formula; symmetry; system; method; remark; result
L12 ZrRh3; Pm-3m; -; RPBE + Boltzmann transport with electron-phonon scattering; the same calculation in r2SCAN missed its lab check on Hall coefficients for a constant mean free path; "low-field ordinary Hall constant at 295 K (positive if hole-like) 2.50 ×10⁻¹⁰ m³/C; 295 K carrier Hall mobility (phonon scattering only) 18 cm²/(V s)"
C15 CaAl2; Fd-3m; r2SCAN structure; LAK + Boltzmann transport with a constant relaxation time; the same calculation in r2SCAN missed its lab check on Hall coefficients for a constant mean free path; low-field ordinary Hall constant at 295 K (positive if hole-like) 1.93 ×10⁻¹⁰ m³/C